Simulation summary

We ran HSE06 on CoPd5 (R32) (-3% biaxial strain in the (0001) plane) and found that its average DOS within approximately ±0.2 eV of the Fermi level is 0.461 states/eV per atom, its spin polarisation in the vicinity of the Fermi level is -53.99 % and its maximum spin magnetic moment on a single atom is 2.529 Bohr magnetons.
When cubic MgNSn₃ (Pm3̄m) is calculated with r²SCAN, the average DOS within approximately ±0.2 eV of the Fermi level is 0.831 states/eV per atom, the C11 is 47.07 GPa, the C12 is 71.56 GPa and the C44 is -7.38 GPa.